{"formula": "Cd₃HgTe₄", "sg": "I4̄2m, No. 121", "case": "Se on the Te site (SeTe), 1 out of 16", "xc": "PBEsol", "substitution energy E_sub [eV]": -0.24}